First-principles data

pristine Pt(111) surface, reaction WCl4* → WCl3* + Cl* (further dissociation; following WCl5 → WCl4* + Cl*; the grafted W is bonded to three Pt of the surface), cell cross-section 1.07 nm² parallel to the surface | RPBE//r²SCAN+rVV10 (remark: not checked against measurements; its electronic state is in doubt) | reaction energy -0.01 eV
F-passivated 2×1 Si(100) surface with each dimer atom capped by a single F, one impact of a neutral 50 eV Ar atom, 55° off-normal incidence, trajectory 1.84 Å from F sitting 1.5 Å above the top and 1.23 Å from F sitting 1.5 Å above the top, 0 K substrate, depths referenced to the uppermost host atom, positive downward, negative above it | r²SCAN molecular dynamics (remark: one trajectory, not a mean) | projectile KE after 421.3 fs 0.74 eV
a parallel bilayer of MgCl2 on PtSe2 sliding from AbC AbC to AbC BcA stacking, sites lettered from the bottom, anions in capitals, strained to a common lattice | LDA (remark: not checked against measurements; the LDA lacks long-range dispersion) | interlayer binding energy (in AbC BcA stacking) 7.76 meV/Å²
tetragonal ZrO2:Al,V (P42/nmc, 3.12% Al and 3.12% V relative to all cations), σ = 0, single SQS configuration, Zr30AlVO64 | HSE06 on r²SCAN+rVV10 geometries (remark: not checked against measurements) | calculated band gap (counting any defect levels) 3.89 eV
BaF2 (Fm-3m), fluorite-type structure, in shear on (001) along [110], other stresses relaxed | r2SCAN | true shear stress at a shear strain of 1.4% 0.37 GPa | true shear stress at a shear strain of 3.5% 0.91 GPa | true shear stress at a shear strain of 7% 1.81 GPa | true shear stress at a shear strain of 10.5% 2.64 GPa | true shear stress at a shear strain of 14% 3.43 GPa | true shear stress at a shear strain of 17.5% 4.09 GPa
alpha-Al2O3 (R-3c), Mg on Al's site, charge -1, C3 symmetry | HSE06 at r²SCAN's lattice | average Mg–O bond length over 3 bonds to the defect Mg 1.947 Å
S vacancy with added NH near the interface of amorphous HfO2 on single-layer MoS2, within 1L MoS2, 1.5 Å away from interface no. 1 | r²SCAN+rVV10 (remark: one site in one model; the passivant doesn't stay bonded at the defect; includes a wider rearrangement of the stack; not checked against measurements) | BE relative to a free NH radical (positive = bound), charge state 0 initial and final 6.66 eV | binding energy (positive if bound) relative to a free NH radical (Fermi level at the VBM of monolayer MoS2) 7.19 eV | binding energy (positive if bound) relative to a free NH radical (Fermi level at mid-gap of monolayer MoS2) 6.66 eV
gaseous InMe3(NMe3), name: trimethyl(trimethylamine)indium | binary-encounter-Bethe (BEB) theory on G0W0 levels//ωB97X-D3(BJ) (remark: not checked against measurements) | total ionisation cross section σ_ion for 10 eV electrons 0.546 Å² | total ionisation cross section σ_ion for 12 eV electrons 1.52 Å² | total ionisation cross section σ_ion for 15 eV electrons 4.16 Å² | total ionisation cross section σ_ion for 20 eV electrons 9.90 Å² | total ionisation cross section σ_ion for 30 eV electrons 18.3 Å² | total ionisation cross section σ_ion for 50 eV electrons 25.2 Å²
bare Cu(111), band of the rock of CH3 bonded to Si (the highest in wavenumber of 3 such; 3 modes per cell) at the reacting site after the step SiMe3(NMe2) → SiMe3* + NMe2*, 0.9 nm² cell | PBEsol (remark: such values missed their lab check in r2SCAN+rVV10; the product may have lower forms) | intensity-weighted band centre (harmonic) 796 1/cm
monolayer MoTe2 with an adsorbed Nb_2 cluster, before reaction with the surface | r²SCAN+rVV10 (remark: this method missed its lab check; rests on an intact structure that is metastable against reacting with the surface; the heaped form may be barely stable, or a saddle; the flat form isn't level) | E(heaped or upright) − E(flat-lying) 0.77 eV
alpha-quartz GeO2 (P3121), Al on Ge's site next to N on O's site, charge 0, spin 1, about C1 symmetry, nucleus: O with 2 Ge at 1.74 Å, 3.05 Å from the atom with the most spin | r²SCAN on HSE06 geometries (remark: in a test radical the isotropic part was over 25% off the all-electron value) | ¹⁷O hyperfine coupling (A_xx + A_yy + A_zz)/3 -4.17 MHz | anisotropic ¹⁷O hyperfine coupling constant b (A∥ = a + 2b) -1.28 MHz
aqueous conversion of [Mn(C2H5O7P2)(H2O)4]⁻ (octahedral, sextet, ligand bound by 2 phosphoryl O, protonated at alcohol O and phosphoryl O) to [Mn(C2H5O7P2)(H2O)2]⁻ (square pyramidal, sextet, ligand bound by 3 phosphoryl O, protonated at alcohol O and phosphoryl O), balanced by liquid water; ligand, in any protonation state: 1-hydroxyethane-1,1-diphosphonate | LC-ωPBE-D3(BJ)/SMD//B3LYP-D4 with no outer waters (remark: not checked against measurements) | standard Gibbs free energy change at 25 °C 4.8 kJ/mol
ferroelectric orthorhombic hafnium(IV) oxide, tantalum on the hafnium site neighboring lanthanum on the hafnium site, charge -3, spin 1/2, about C1 symmetry, nucleus: Ta with 6 O at 2.00 to 2.39 Å and 1 Hf at 2.93 Å, part of the defect and with the most spin | PBEsol on HSE06 geometries (remark: transition-metal guests' couplings missed their lab check; much of the isotropic part may be the PAW potential's error; the PAW potential made test molecules' isotropic parts too large; the electron may be partly the host's own; the orbital term is left out, and may be large; the isotropic part lacks core polarization) | ¹⁸¹Ta isotropic hyperfine constant a -91.3 MHz
Ir(111) with a quarter monolayer of O adsorbed at fcc hollows in a (2×2) pattern, C atom (bonded to 3 H and N; C-N 1.38 Å; one of 3 alike) of intact adsorbed Al(NMe2)3, 0.98 nm⁻² coverage | RPBE ΔSCF on r²SCAN+rVV10 geometries (remark: its lab check passed, but had no case like this) | C 1s BE (vs. E_F, one-point calibration to experiment) 284.71 eV
amorphous oxide of In and Ga in the atomic ratio 2:1, In atom (bonded to 5 O; to 6 O without the defect; 3.96 Å from the defect) at an O vacancy holding one H (charge -1; as H on metal; the missing O was bonded to 2 In and 1 Ga; nearest metals In at 1.6 Å, Ga at 1.8 Å, In at 2.2 Å, In at 3.5 Å and In at 3.5 Å) | r2SCAN (remark: not checked against measurements; a learned potential made the glass; it may ionize in a larger cell; metals trap two of the electrons, and in HSE06 such forms are almost never as stable as charge +1; without the cell's charged background, about 0.2 eV higher per unit of positive charge; with the core hole its sign may differ) | In 1s binding energy shift in the initial-state approximation, relative to the In mean in the pristine film 0.15 eV | initial-state indium 1s core-electron binding energy minus that of the same atom without the defect 0.31 eV
decomposition of adsorbed Al(CH3)2F to adsorbed Al(CH3)F and adsorbed CH3 on Al/Ru-terminated RuAl(110) | optB88-vdW//rev-vdW-DF2 (remark: the same calculation in rev-vdW-DF2 missed its lab check) | E_TS − E_IS, with the adsorbed reactant as initial state 0.02 eV | E_TS relative to the gas-phase reactant -1.76 eV
the reaction SiBr3Cl* → SiBr2Cl* + Br* on Si-terminated HfSi(210) (axes b < c < a) | r²SCAN+rVV10//rev-vdW-DF2 (remark: the same calculation in rev-vdW-DF2 missed its lab check) | E_TS − E_IS, with the adsorbed reactant as initial state 0.21 eV | E_TS relative to the gas-phase reactant -0.66 eV
substitutional rhenium on an zirconium site in a-Ni50Zr50, mean of the per-site values | PBEsol on r²SCAN geometries (remark: the same calculation in r2SCAN missed its lab check; a learned potential made the glass; some hops differ from the host atom's; only 1 site gave a value; sites were chosen for an easy hop of the host's atom) | excess activation energy of vacancy-mediated hopping over Zr's own (hop barrier difference less vacancy binding) 0.99 eV
Aurivillius-phase SrBi2Ta2O9 (Cmc21), Ir on Bi's site | r²SCAN with HSE06 band edges (remark: spin-orbit coupling matters here, and is left out; less sure for a partly filled d or f shell; the host's gap is unsure) | trap level E_t − E_v (0/+1) 1.99 eV | trap depth E_c − E_t (0/+1) 1.78 eV
the reaction O2* → 2 O* on Rh(211) precovered with 5.6 Cl per nm², 1.07 nm² cell | harmonic transition-state theory on optB88-vdW//rev-vdW-DF2 (remark: the same calculation in rev-vdW-DF2 missed its lab check on clean surfaces' barriers; the saddle is mainly another motion than the bond's breaking) | log10 of the site-normalized backward rate constant in s⁻¹ at unit coverages, 300 °C -4.0
splitting in aqueous solution, by the F⁻ anion with the NH4⁺ cation, of the Si–N bond in the Si(NHSiH3)2(NH2)-NH2 cluster used to model silicon nitride, microsolvated by 3 additional H2O, c(preassociated etchant) = 1 mol/L, associative path | ωB97M-V/C-PCM//B3LYP-D4 (remark: this method missed its lab check) | complexation free energy at 25 °C (reactant complex minus separated reactants) 25.8 kJ/mol | first transition-state free energy referenced to the reactants at infinite separation (silicon–fluorine bond formation, 25 °C) 53.4 kJ/mol | Gibbs free energy of the first intermediate (adduct) relative to the separated reactants at 25 °C -12.1 kJ/mol | Gibbs energy ΔG of the 2nd intermediate (addition complex) relative to the infinitely separated reactants at 25 °C -10.9 kJ/mol | ΔG of TS2 vs. separated reactants (Si–N cleavage, 25 °C) 11.1 kJ/mol | Gibbs free energy of the product complex relative to the separated reactants at 25 °C -60.5 kJ/mol
reaction SiN(CH3)2* → N(CH3)2* + Si* on Mo/Si-terminated tetragonal MoSi2(110) | r²SCAN+rVV10//rev-vdW-DF2 (remark: the same calculation in rev-vdW-DF2 missed its lab check) | E_TS − E_IS, with the adsorbed reactant as initial state 0.71 eV
H-decorated P_Si near the interface of SiO2 on Si(001), interface model 3, 3.4 Å from interface 1 on the Si side | r2SCAN (remark: one site in one model; not checked against measurements) | BE w.r.t. interstitial H at 8.3 Å into Si (BE > 0 if bound, E_F = E_VBM of Si) 0.23 eV | binding energy relative to interstitial H at a depth of 8.3 Å in the Si (positive if bound) with the Fermi level at Si midgap 0.91 eV | binding energy with respect to the hydrogen interstitial 8.3 Å deep in the silicon (positive when bound) for a Fermi level at the silicon conduction band edge 1.23 eV
wurtzite BeO (P63mc), F on O's site next to interstitial H, charge -2, Cs symmetry, local vibrational mode: the 2nd highest of 3 | PBEsol at r²SCAN's lattice | harmonic wavenumber for a supercell of 104 lattice sites with single-k-point sampling 1864 1/cm